formula, space group, theory, result
Sc2Zn3Al, Cm, r2SCAN, mean distance from the Sc site to its 16 nearest neighbours 3.156 Å
VHfMoC3, P-3m1, r2SCAN, formation energy -0.52 eV per atom